Computed values

According to r²SCAN, stannite-type Cu$_{2}$MnGeTe$_{4}$ has a crystallographic density D$_{x}$ of 5.70 g cm⁻³, an E$_{compound}$ − E$_{competing}$ phases of 17 meV atom⁻¹ and a cohesive energy (E$_{coh}$) of 3.22 eV per atom.